First-principles data

When InNb3S6 in P6_322 is calculated with r²SCAN, the bulk modulus K is 45 GPa. When CaFeB4 in Pbam (double counting: fixed, bands: r2scan, kelvin: 600, wavelength: 5000) is calculated with r2SCAN+DMFT at 600 K with a fixed double counting, paramagnetic, from the conductivity under 0.5 eV, the DMFT plasma frequency from the optical conductivity below 0.5 eV is 2.49 eV. When ordered MgSiAs1.5P0.5 in C2 is calculated with r²SCAN (remark: without LO-TO splitting), the ω_max(Γ) is 452 1/cm. We ran HSE06 on α-CuMoO4 in P-1 (temperature: 300) (remark: without scattering by spins) and found that its largest eigenvalue of the κl tensor at room temperature (HSE06 + BTE) is 1.92 W/m·K, its average lattice thermal conductivity without isotope scattering at room temperature from the Boltzmann transport equation using HSE06 is 1.42 W/m·K, its κL along a at room temperature (HSE06, BTE) is 1.90 W/m·K, its lattice thermal conductivity κb at room temperature from HSE06 BTE calculations is 1.19 W/m·K and its κL,c (300 K, BTE, HSE06) is 1.04 W/m·K. We ran r²SCAN on kesterite Cu2ZnGeS4 in I-4 and found that its κ_lat along the a axis at room temperature from the phonon Boltzmann equation in r2SCAN is 8.24 W/m·K, its b-axis lattice thermal conductivity at room temperature from the Boltzmann transport equation with r2SCAN is 8.24 W/m·K, its c-axis κ_lat at room temperature from first-principles Boltzmann transport (r²SCAN) is 8.21 W/m·K, its thermal-conductivity-weighted median phonon mean free path at room temperature from r2SCAN BTE calculations is 156.4 nm, its κL (avg., isotopically pure, 300 K, r2SCAN-BTE) is 8.31 W/m·K and its fractional four-phonon contribution to the inverse lifetime of heat-carrying phonons at room temperature from Boltzmann transport theory at the r2SCAN level is 13.0 %. We ran r²SCAN on Sc2RhN in I4mm and found that its magnetic moment per atom is 0.0 Bohr magnetons per atom. When the CsK2P (100) surface in Fm-3m is calculated with r2SCAN+rVV10, the vacuum work function is 1.9 eV. We ran r2SCAN+rVV10 on HgCd2Pt3Te6Cl6 in P-31m and found that its magnetic moment per atom is 0.0 Bohr magnetons per atom.